{"formula": "Zr3SiO8", "sg": "P2/m", "xc": "DFT-PBEsol", "hole mass (harmonic mean over directions) [m_e]": 2.040}